Calculated properties

| Formula | System | Theory | Remark | Site-to-site standard deviation of the formation energy in charge state -1 [eV] |
|---|---|---|---|---|
| F interstitial defect in a low-density amorphous InGaZnO4 network (4.75 g cm⁻³) | Fermi level at the conduction band edge, relative to ½F2 | HSE06 hybrid DFT | a learned potential made the glass; not checked against measurements | 0.22 |